DFT results

orthorhombic Al4B3P7 in Imm2, orthorhombic was studied in PET-OMat-S (machine-learned potential) (remark: without LO-TO splitting), where its top optical phonon equals 664 cm⁻¹.